Calculated properties

With DFT-r2SCAN, we obtain for CaMg₃Au₂ [Pmc2₁] a R at λ = 450 nm of 70 %, a R at λ = 550 nm of 70 %, a R at λ = 633 nm of 72 % and a R at λ = 650 nm of 72 %. With DFT-r2SCAN, we obtain for NbPd₄Ge [C2/c] a R at λ = 450 nm of 54 %, a R at λ = 550 nm of 56 %, a R at λ = 633 nm of 55 % and a R at λ = 650 nm of 55 %. Calculations on La₅YP₆ [C2/m] with r2SCAN+rVV10 yield a R at λ = 450 nm of 31 %, a R at λ = 550 nm of 31 %, a R at λ = 633 nm of 34 % and a R at λ = 650 nm of 34 %. Calculations on MgPt6Cu [Fm-3m] with DFT-r2SCAN yield a R at λ = 450 nm of 65 %, a R at λ = 550 nm of 70 %, a R at λ = 633 nm of 74 % and a R at λ = 650 nm of 74 %. With DFT-r2SCAN, we obtain for ZrTiSnC [P6₃mc] a R at λ = 450 nm of 49 %, a R at λ = 550 nm of 47 %, a R at λ = 633 nm of 48 % and a R at λ = 650 nm of 48 %. Calculations on Ba2Ca3Al5Sn [P-6m2] with DFT-r2SCAN yield a R at λ = 450 nm of 50 %, a R at λ = 550 nm of 55 %, a R at λ = 633 nm of 52 % and a R at λ = 650 nm of 53 %. With DFT-r2SCAN, we obtain for La₂IrCu₃ [Fmmm] a R at λ = 450 nm of 51 %, a R at λ = 550 nm of 51 %, a R at λ = 633 nm of 54 % and a R at λ = 650 nm of 54 %. Calculations on ThGeSe [I4/mmm] with DFT-r2SCAN yield a R at λ = 450 nm of 39 %, a R at λ = 550 nm of 34 %, a R at λ = 633 nm of 31 % and a R at λ = 650 nm of 31 %. Calculations on Ca₅YSe₆ [C2/m] with r2SCAN+rVV10 yield a R at λ = 450 nm of 16 %, a R at λ = 550 nm of 13 %, a R at λ = 633 nm of 10 % and a R at λ = 650 nm of 9 %. Calculations on Y₃Te₄ [I4/mmm] with r2SCAN+rVV10 yield a R at λ = 450 nm of 28 %, a R at λ = 550 nm of 27 %, a R at λ = 633 nm of 30 % and a R at λ = 650 nm of 29 %. Calculations on La₄RuAg [F-43m] with DFT-r2SCAN yield a R at λ = 450 nm of 55 %, a R at λ = 550 nm of 59 %, a R at λ = 633 nm of 60 % and a R at λ = 650 nm of 61 %. With DFT-r2SCAN, we obtain for SrPt₆P₂ [Pa-3] a R at λ = 450 nm of 47 %, a R at λ = 550 nm of 48 %, a R at λ = 633 nm of 55 % and a R at λ = 650 nm of 55 %.